DFT results

formula	space group	case	theory	remark	highest zone-center phonon [cm⁻¹]
Sr<sub>2</sub>CdAsSb	No. 36	-	PET-OMat-S (machine-learned potential)	without LO-TO splitting	158
ZnHgSTe	No. 25	-	SOGGA	without LO-TO splitting	277
ScInAl<sub>2</sub>N<sub>4</sub>	No. 115	-	SevenNet-0 (machine-learned potential)	without LO-TO splitting	704
LaFe<sub>2</sub>Al	No. 166	-	r2SCAN	without LO-TO splitting	370
B19 TiPd	Pmma	-	PBEsol	without LO-TO splitting	247
NbMnFe	Imma	-	r2SCAN	without LO-TO splitting	291
In<sub>3</sub>Al<sub>2</sub>P<sub>3</sub>Sb<sub>2</sub>	No. 160	fixed In<sub>3</sub>Al<sub>2</sub>As<sub>3</sub>Sb<sub>2</sub> cell	r2SCAN	without LO-TO splitting	400
Al<sub>2</sub>PSb	No. 8	fixed Ga<sub>2</sub>PSb cell	r2SCAN	without LO-TO splitting	428
Sr<sub>2</sub>SeF<sub>2</sub>	No. 139	-	r2SCAN	without LO-TO splitting	318
MnRuNiAl	F-43m	-	r2SCAN	without LO-TO splitting	325
CdZrNi<sub>2</sub>	No. 123	-	r2SCAN	without LO-TO splitting	217
K<sub>3</sub>F<sub>2</sub>Br	No. 71	+4.5% uniaxial strain parallel to [100]	SG4	without LO-TO splitting	213